{"formula": "NbCo₂Ge", "sg": "Fm3̄m", "case": "at a pressure of 8 GPa", "xc": "r2SCAN", "electronic density of states near the Fermi level (within about 0.2 eV) [states/eV per atom]": 0.400, "mean carrier speed at the Fermi energy [10⁵ m/s]": 3.911, "near-EF spin polarization [%]": 54.51, "largest on-site spin moment [μB]": 1.374}